{"formula": "AgIn2Te3I", "sg": "Cm", "case": "(010) surface, 11.1 Å film", "xc": "HSE06", "computed direct band gap [eV]": 1.269}
{"formula": "NaAlPb2O6", "sg": "R3", "case": "neutral Al-on-Pb antisite (site 2 of 2), 40-atom cell, from the pure elements", "xc": "GGA-PBEsol", "formation energy [eV]": -2.62}
{"formula": "Pd-Zn-Al compound Pd3Zn2Al2", "sg": "R-3m", "xc": "WC", "remark": "doubtful: it includes the strain energy of another functional's geometry", "E_form [eV per atom]": -0.61}
{"formula": "Ca2FeSbO6", "sg": "P21/c", "xc": "SOGGA", "remark": "not the ground state", "maximum site-projected spin moment [μ_B]": 3.978}
{"formula": "Sc-Ir compound Sc5Ir3", "sg": "P-1", "case": "Hf_Sc defect (site 2 of 3), 1/20 substitution", "xc": "r2SCAN+SOC", "density of states within about 0.4 eV of the Fermi energy [states/eV per atom]": 0.671}
{"formula": "cesium thorium iodide (Cs2ThI6)", "sg": "P-3m1", "case": "(0001) surface plane, film thickness 6.8 Å", "xc": "HISS", "electron affinity (EA) [eV]": 2.39}
{"formula": "PdN2O6", "sg": "P21/c", "case": "nanosheet, 1 layer thick", "xc": "v2-sregTM", "computed direct band gap [eV]": 1.836}
{"formula": "indium aluminum oxide (In3AlO6)", "sg": "P-6m2", "case": "N_O defect (next to 4 In), 1/18 substitution", "xc": "MACE-MPA-0 (machine-learned potential)", "energy of substitution [eV]": 4.24}